Simulation summary

Crystal  Symmetry  Method  Formation enthalpy [eV per atom]
monoclinic GaRuO3  No. 13  r2SCAN meta-GGA  -1.50